Calculated properties

CaIrN in P42/mmc
functional: hybrid DFT (HSE06)
remark: doubtful: it relaxed to a cell whose proportions differ from the given one's by over 8%
near-Fermi-level density of states (DOS, window half-width ≈ 0.2 eV): 0.229 states/eV per atom
G$_{H}$: 63.24 GPa
VRH-averaged elastic modulus E: 162.7 GPa
C$_{11}$: 477.7 GPa
C$_{12}$: 56.97 GPa
C$_{13}$: 51.31 GPa

MgSrPdAg in R3m, No. 160
functional: WC
near-Fermi-level density of states (DOS, window half-width ≈ 0.2 eV): 0.373 states/eV per atom
Fermi-surface average of v$_{F}$: 7.831 10⁵ m/s